Simulation summary

Task: estimate the PBE result for Cd₄SSeTe₂ (space group No. 156) (biaxially strained by +1.5% in the (0001) plane) (remark: doubtful: the gap is so narrow that the bands may be inverted).
Answer: electron effective mass 0.05 m_0

Task: estimate the r²SCAN result for InGaAl₂P₄ (space group No. 115) (remark: doubtful).
Answer: electron effective mass 0.31 m_0

Task: estimate the LDA result for MgCd5Se5Te (space group Cm).
Answer: electron effective mass 0.06 m_0

Q: What does LDA+U give for Mg₂TiSnO₆ (space group No. 146) ((101̄0) biaxial strain, ε∥ = -3.6%, ε⊥ = 0)?
A: The electron effective mass is 0.74 m_0.

Task: estimate the PBE result for Ga2PAs (space group Pm) (-1.2% biaxial strain in the (010) plane).
Answer: electron effective mass 0.06 m_0

Q: What does PBEsol give for Cs₂Ba₂Cl₃Br₃ (space group No. 25) (constrained to the Cs₂Pb₂Cl₃Br₃ lattice)?
A: The electron effective mass is 0.41 m_0.

Q: What does PBE give for MgZnGa₄O₈ (space group No. 216) (biaxially strained by +2.4% in the (110) plane)?
A: The electron effective mass is 0.23 m_0.

Q: What does r²SCAN give for Ge₅SnN₈ (space group No. 6) (biaxially strained by +0.5% in the (100) plane)?
A: The electron effective mass is 0.22 m_0.

Q: What does PBE give for Sn₂SiGe₇C₁₀ (space group No. 5) (+2.25% [100]/[001] shear strain)?
A: The electron effective mass is 0.34 m_0.

Task: estimate the PBEsol+D3 result for Ga3AlPAs3 (space group Cm) (+2.4% biaxial strain in the (010) plane).
Answer: electron effective mass 0.06 m_0

Q: What does PBEsol give for Ga₂AlAs₃ (space group No. 44) (biaxially strained by +3% in the (001) plane)?
A: The electron effective mass is 0.04 m_0.

Task: estimate the LDA result for In2GaAl3N6 (space group P3m1).
Answer: electron effective mass 0.17 m_0